Task: estimate the GAM result for the neutral point defect Ag_i in Cu2Ag5 in C2/m (35-atom supercell, Cu-rich conditions) (remark: doubtful: it includes the strain energy of another functional's geometry).
Answer: formation energy 4.51 eV

Task: estimate the DFT-r2SCAN result for the neutral point defect Cu_i in Mo2FeCsO8 in P-3 (36 atoms per supercell, pure elements as reference) (remark: not the ground state).
Answer: formation energy 0.97 eV

Q: What does DFT-PBEsol give for a neutral Hf vacancy (site 2 of 2) in Hf5TiN6 in R32 (48-atom cell, from the pure elements)?
A: The formation energy is 4.47 eV.

Task: estimate the DFT-PBEsol result for the neutral point defect V_Se (4-fold site) in Cr3Se8 in R-3 (33-atom supercell, Se-rich conditions).
Answer: formation energy 2.41 eV

Q: What does DFT-PBEsol give for the neutral point defect V_P (9-fold site) in Mn6MgP4 in P-6m2 (33 atoms per supercell, pure elements as reference)?
A: The formation energy is 4.19 eV.

Q: What does r2SCAN+D3(BJ)+SOC give for the neutral point defect Ir_Ga (13-fold site) in Ga4Rh2IrSr in R-3m (32 atoms per supercell, pure elements as reference) (remark: doubtful: it includes the strain energy of another functional's geometry)?
A: The formation energy is 2.17 eV.

Q: What does DFT-r2SCAN give for the neutral point defect V_Ru (next to 3 Pt and 9 Ru) in PtRu5 in P-62m (36-atom supercell, Ru-rich conditions)?
A: The formation energy is 2.37 eV.

Task: estimate the r2SCAN+D3(BJ) result for the neutral point defect V_Cu in Cu2CaSb2O4Se2 in I4/mmm (44 atoms per supercell, pure elements as reference).
Answer: formation energy 1.25 eV

Q: What does AM05 give for the neutral point defect V_S in PdGeS in Pca21 (24 atoms per supercell, pure elements as reference) (remark: doubtful: it includes the strain energy of another functional's geometry)?
A: The formation energy is 2.20 eV.

Q: What does MACE-MPA-0 (machine-learned potential) give for the neutral point defect P_i in HfLaP2 in R-3m (28 atoms per supercell, pure elements as reference)?
A: The formation energy is 2.86 eV.

Task: estimate the r2SCAN+rVV10 result for a neutral Ca vacancy in Ca2PtNiN in P4/mmm (30-atom cell, from the pure elements).
Answer: formation energy 4.22 eV

Task: estimate the SevenNet-0 (machine-learned potential) result for a neutral S vacancy (next to 1 Cd, 2 Hg and 1 Zn) in CdHgZn2S4 in Pm (32-atom cell, from the pure elements).
Answer: formation energy 1.17 eV

Q: What does MACE-MPA-0 (machine-learned potential) give for the neutral point defect Al_Ni in Al3NiHf2 in P63/mmc (36 atoms per supercell, pure elements as reference)?
A: The formation energy is 0.49 eV.

Task: estimate the DFT-HSE06 result for a neutral H interstitial in Sc2IrPt in Cmmm (32-atom cell, from the pure elements) (remark: doubtful: it includes the strain energy of another functional's geometry).
Answer: formation energy -0.04 eV

Task: estimate the rSCAN result for the neutral point defect Sn_Bi in Bi2Sn3PdSr3 in P31m (27 atoms per supercell, pure elements as reference) (remark: doubtful: it includes the strain energy of another functional's geometry).
Answer: formation energy 0.30 eV

Task: estimate the MACE-MPA-0 (machine-learned potential) result for the neutral point defect In_Cu in In3Cu2Y3 in P31m (24 atoms per supercell, pure elements as reference).
Answer: formation energy 0.20 eV

Q: What does DFT-PBEsol give for the neutral point defect V_Al (site 2 of 3) in Al2S3 (aluminium sulfide) in R-3 (70-atom supercell, Al-rich conditions)?
A: The formation energy is 6.12 eV.

Task: estimate the DFT-PBEsol result for the neutral point defect V_Ag (site 2 of 2) in CuAg3I4 in I-42m (32 atoms per supercell, pure elements as reference).
Answer: formation energy 0.15 eV

Task: estimate the DFT-r2SCAN result for the neutral point defect Sr_Ca in NbCaSr2O6 in P21/c (40 atoms per supercell, pure elements as reference).
Answer: formation energy 0.79 eV

Q: What does MACE-MPA-0 (machine-learned potential) give for a neutral Ag vacancy in Ti4CoAg in P4/mmm (24-atom cell, from the pure elements)?
A: The formation energy is 1.55 eV.

Task: estimate the DFT-PBEsol result for the neutral point defect Sn_Al in SnAl2Ag9 in P4/mmm (24 atoms per supercell, pure elements as reference).
Answer: formation energy 0.34 eV

Q: What does PET-OMAD-S (machine-learned potential) give for the neutral point defect V_Pd (site 2 of 3) in Pd4Lu3 in R-3 (28-atom supercell, Lu-rich conditions)?
A: The formation energy is 0.07 eV.

Q: What does DFT-PBEsol give for a neutral Se vacancy (next to 2 Al, 1 Cu and 1 Sn) in CuAlSnSe4 in Imma (28-atom cell, from the pure elements)?
A: The formation energy is 1.74 eV.

Q: What does HSE06+D3(BJ) give for a neutral Se interstitial in In5Ga3Se7S in P1 (32-atom cell, from the pure elements) (remark: doubtful: it includes the strain energy of another functional's geometry)?
A: The formation energy is 1.78 eV.

Q: What does DFT-HSE06 give for the neutral point defect V_Ga (site 1 of 3) in AlGa3N3P in Pm (32 atoms per supercell, pure elements as reference) (remark: doubtful: it includes the strain energy of another functional's geometry)?
A: The formation energy is 4.69 eV.

Q: What does DFT-r2SCAN give for the neutral point defect Sb_i in MoHfSb4 in Cm (48 atoms per supercell, pure elements as reference)?
A: The formation energy is 4.14 eV.

Task: estimate the DFT-HSE06 result for the neutral point defect V_Ta in Ru6TaTi in P4/mmm (32 atoms per supercell, pure elements as reference) (remark: doubtful: it includes the strain energy of another functional's geometry).
Answer: formation energy 4.35 eV

Task: estimate the GAM result for the neutral point defect V_S (site 1 of 4) in ZnCd5S6 in R3 (24 atoms per supercell, pure elements as reference) (remark: doubtful: it includes the strain energy of another functional's geometry).
Answer: formation energy 1.74 eV

Task: estimate the r2SCAN+SOC result for the neutral point defect V_Pt (site 3 of 5) in Pt14MoNb in P4/mmm (32 atoms per supercell, pure elements as reference) (remark: doubtful: it includes the strain energy of another functional's geometry).
Answer: formation energy 1.76 eV

Task: estimate the DFT-HSE06 result for the neutral point defect V_N (site 2 of 5) in In6N5As in P3m1 (36 atoms per supercell, pure elements as reference) (remark: doubtful: it includes the strain energy of another functional's geometry).
Answer: formation energy 1.98 eV

Q: What does MACE-MPA-0 (machine-learned potential) give for the neutral point defect V_O (next to 1 Al and 1 Zr) in Al2ZrSr3O9 in P-3m1 (45 atoms per supercell, pure elements as reference)?
A: The formation energy is 0.75 eV.

Q: What does r2SCAN+rVV10 give for a neutral Ni vacancy in a sheet of NiTeS (36-atom cell, from the pure elements)?
A: The formation energy is 1.14 eV.